Calculated properties

Formula; Case; Method; Remark; Core-level W 4f7/2 binding energy (from the Fermi level, calibrated to one measured line) [eV]; Core-level W 4f7/2 binding-energy shift (relative to the substrate's own line) [eV]; Initial-state part of the W 4f7/2 shift (relative to the substrate's own line) [eV]; Final-state (screening) part of the W 4f7/2 shift (relative to the substrate's own line) [eV]
bare W(110); "surface W atom (bonded to 10 W, and to C of the adsorbate; level with the adsorbate-free surface's top heavy atom) beside reacted COS (split into CO (on W) and S (on W)), coverage 0.88 per nm²"; r2SCAN ΔSCF on r2SCAN+rVV10 geometries; "its lab check passed, but had no case like this; other products may be lower"; 31.20; -0.20; -0.13; -0.07